DFT results

NdCdAsO [P4/nmm]
functional: HSE06
remark: 4f levels left out
calculated Eg^dir: 1.68 eV
calculated fundamental gap including spin–orbit effects: 1.58 eV

Ag3Se4Cl [R3m]
functional: HSEsol
calculated energy band gap: 1.41 eV

nickel gallium aluminum oxide NiGaAlO4 [Imma], gap: G0W0, wavelength: 248, period: 100, width: 30, height: 150
functional: Meep, on r2SCAN with the gap of VASP's G0W0 from r2SCAN
ER of the wire-grid polarizer (WGP) at 248 nm: 5.8 dB
transmission of the wire grid at 248 nm: 78 %

ordered Cd0.75Zn0.25Te [I-42m]
functional: HSE06+D3
net magnetic moment μ: 0.00 μB per atom

MgTe [F-43m]
functional: a thermal average over PBEsol's bands (fitted to HSE06's, with spin-orbit coupling)
conductivity effective mass of holes from the HSE06 band structure: 0.941 m_e

intermetallic Ca2Pt3Al9 [Cmcm]
functional: r2SCAN
unscreened plasma frequency ωp from the r²SCAN functional: 3.13 eV
line resistivity at 8 nm linewidth and 300 K (square cross-section, r2SCAN): 43.0 uOhm cm
electron-phonon resistivity at 77 K in the Ziman approximation: 2.24 uOhm cm
r2SCAN Drude scattering time τ at 300 K: 25.4 fs
temperature coefficient of the phonon-limited resistivity at 300 K in r2SCAN: 0.395 % per K
r2SCAN electrical resistivity anisotropy ratio (max/min): 3.25

ordered AgIn0.5Ga0.5O2 [P2/m], (100)-oriented surface
functional: r2SCAN
surface energy γ: 0.82 J/m²

Y2BC2 [I4/mmm]
functional: PBEsol
formation energy from the elements: -0.50 eV per atom

infinite-layer CuBaO2
functional: r2SCAN+U, harmonic
lowest optical phonon frequency at Γ from r2SCAN+U (negative if imaginary): 138 cm-1
highest zone-centre mode frequency from r²SCAN+U, neglecting LO–TO splitting: 430 cm-1
min ωph(q) over cell-doubling q (r2SCAN+U, < 0 if imaginary): 70 cm-1
r2SCAN+U most negative phonon frequency (0 if no imaginary modes): 0 cm-1
highest r2SCAN+U phonon frequency: 521 cm-1
⟨ωph⟩ (r2SCAN+U): 235 cm-1

intermetallic BaMg5Au3 [Cmcm], (130)-oriented surface
functional: r2SCAN
surface energy γ: 0.79 J/m²

NbCoGe [F-43m]
functional: r2SCAN, of the electrons alone, at long wavelengths
optical birefringence: 0.000
refr. index: 4.525

rock-salt CdO
functional: r2SCAN
remark: without scattering by electrons
lattice contribution to the thermal conductivity along a at 300 K (Boltzmann transport, r2SCAN functional): 11.67 W/(m K)
r2SCAN lattice thermal conductivity κL in the b direction at 300 K from the phonon Boltzmann equation: 11.67 W/(m K)
κph ∥ c (300 K, BTE, r2SCAN): 11.67 W/(m K)
isotopically pure average lattice thermal conductivity at 300 K (r2SCAN, BTE): 11.87 W/(m K)
κL along the highest-κ direction at 300 K (r2SCAN, BTE): 11.67 W/(m K)